{"compound": "SiHI", "space_group": "P21/m", "method": "DFT-HSE06", "theoretical direct gap E_g^dir [eV]": 2.21}
{"compound": "rhombohedral SrAcAlSnO6", "space_group": "R3", "method": "DFT-HSE06", "theoretical direct gap E_g^dir [eV]": 5.27, "density [g cm⁻³]": 7.53, "ΔE vs. competing phases [meV/atom]": 30}
{"compound": "hexagonal KNa2HSe2", "space_group": "P6_3mc", "method": "DFT-HSE06", "theoretical direct gap E_g^dir [eV]": 3.04}
{"compound": "tetragonal TeBr2Cl2", "space_group": "I-42m", "method": "DFT-HSE06", "theoretical direct gap E_g^dir [eV]": 3.62}
{"compound": "rhombohedral CsAgH2", "space_group": "R-3m", "method": "r2SCAN+rVV10", "theoretical direct gap E_g^dir [eV]": 2.99}
{"compound": "WO3", "space_group": "P63cm", "method": "DFT-HSE06", "theoretical direct gap E_g^dir [eV]": 3.30, "experiment": "WO3 (P21/c): smallest direct gap 3.5 eV (direct optical gap, photoelectrochemical)"}
{"compound": "ilmenite-type magnesium metastannate", "method": "DFT-HSE06", "theoretical direct gap E_g^dir [eV]": 4.73}
{"compound": "orthorhombic caesium hydride", "space_group": "Cmcm", "method": "r2SCAN+rVV10", "theoretical direct gap E_g^dir [eV]": 2.96, "experiment": "CsH (Fm-3m): band gap 4.4 eV (at zero pressure)"}